{"formula": "monoclinic Ba₄RhPd", "sg": "C2/c", "xc": "r2SCAN+rVV10", "volume [Å^3/atom]": 42.0}
{"formula": "Zr2CuSi", "sg": "P21/m", "xc": "DFT-r2SCAN", "volume [Å^3/atom]": 17.9}
{"formula": "MoNiAsO", "sg": "Pmmn", "xc": "DFT-r2SCAN", "volume [Å^3/atom]": 12.0}
{"formula": "Ca5Al", "sg": "C2/m", "xc": "DFT-r2SCAN", "volume [Å^3/atom]": 37.1}